r2SCAN+rVV10 gives Be1 I4 K1 Na1 (P2_1/m) a formation energy of -1.17 eV/atom.
r²SCAN gives Al2 Cu2 Hf1 Ni2 V1 (P-4m2) a formation energy of -0.38 eV/atom.
r²SCAN gives Ba2 Bi1 Pd4 Sn3 (P-4m2) a formation energy of -0.73 eV/atom.
r²SCAN gives F1 K2 O10 Sc1 Si4 (I4/m) a formation energy of -3.12 eV/atom.
r2SCAN+rVV10 gives C10H12CdO8 (C2/c) a formation energy of -0.61 eV/atom.
r²SCAN gives Al1 Mn3 Zr2 (P6_3/mmc) a formation energy of -0.29 eV/atom.
r²SCAN gives N1 Rh2 Zr4 (Fd-3m) a formation energy of -1.11 eV/atom.
r²SCAN predicts that CaAuSn2 (Cmcm) has a formation energy of -0.49 eV/atom.
r²SCAN gives Al1 Ir4 La2 Sn3 (P-4m2) a formation energy of -0.72 eV/atom.
r²SCAN gives Mn1 Pd5 S1 (P4/mmm) a formation energy of -0.36 eV/atom.
r2SCAN+rVV10 predicts that Eu3 H4 O5 (P-3m1) has a formation energy of -2.11 eV/atom.
r²SCAN gives As4 Hf1 Ni1 Pd3 Ti2 (Pm) a formation energy of -0.76 eV/atom.
r2SCAN+rVV10 predicts that Fr2NaCmI6 (Fm-3m) has a formation energy of -1.63 eV/atom.
r2SCAN+rVV10 predicts that Cs2 Pa1 Sc1 Te4 (P2/m) has a formation energy of -1.31 eV/atom.
r²SCAN gives Cu3 Hf3 S8 (R-3m) a formation energy of -1.24 eV/atom.
r²SCAN predicts that AgCu2GaS4 (Pmn21) has a formation energy of -0.41 eV/atom.